Calculated properties

ScAl3 (Pm-3m), migration of the Ar interstitial, highest transition state on the 3D diffusion pathway, Ar neighbors Al ×3 and Sc ×2, host Al moved off-lattice, with Ar dislodging one Al and taking its place in the equilibrium geometry; DFT (r2SCAN) (remark: rough, from a coarse k-mesh); relaxation volume 40.1 Å³
monoclinic HfO2 (P21/c), F on O's site next to a vacancy of O, in the lowest form on its migration path; DFT (r2SCAN) (remark: a rival form or path lies close; not checked against measurements); relaxation volume in charge state +1 with the Fermi level at the valence band maximum -2.0 Å³; relaxation volume ΔV_rel of the +1 charge state, Fermi energy at the conduction band edge -1.2 Å³
4H-SiC (P63mc), As on Si's site next to a vacancy of Si, in the lowest form on its migration path; DFT (PBEsol) (remark: a rival form or path lies close; not checked against measurements); relaxation volume in charge state +1 with the Fermi level at the valence band maximum -6.7 Å³; relaxation volume ΔV_rel of the +1 charge state, Fermi energy at the conduction band edge -6.5 Å³
PdSi (Pnma), Si self-interstitial (Si_i), most stable open-site configuration found, dumbbells excluded; DFT (r2SCAN); Ω_rel (supercell size: 96 sites) 17.4 Å³; Q_Bader(Si_i) 0.32 e
wurtzite AlN (P63mc), interstitial He, in the lowest form on its migration path; DFT (r2SCAN) (remark: not checked against measurements); relaxation volume ΔV_rel of the 0 charge state 3.1 Å³
cubic Y2O3, O–O complex (O_i–O_i), most favourable atomic arrangement for each defect charge; DFT (r2SCAN) (remark: not checked against measurements); relaxation volume in charge state +1 with the Fermi level at the valence band maximum 16.7 Å³; relaxation volume ΔV_rel of the +1 charge state, Fermi energy at the conduction band edge 21.1 Å³
NbSi2 (P6_222), Nb self-interstitial (Nb_i), near-⟨2-12⟩ Nb-Si split interstitial on the Si site; DFT (r2SCAN); Ω_rel (supercell size: 162 sites) 22.9 Å³; Q_Bader(Nb_i) 0.51 e
Si, As–As complex (As_Si–As_Si), most favourable atomic arrangement for each defect charge; HSEsol; relaxation volume ΔV_rel of the 0 charge state 4.7 Å³; dE_f/dε for biaxial strain in the (001) plane, tension positive, q = 0 -36 meV/%; strain derivative of the defect formation energy for uniaxial stress along [110] (tensile strain positive), charge state 0, minimum over defect orientations -47 meV/%; strain derivative of the defect formation energy for uniaxial stress along [110] (tensile strain positive), charge state 0, maximum over defect orientations 14 meV/%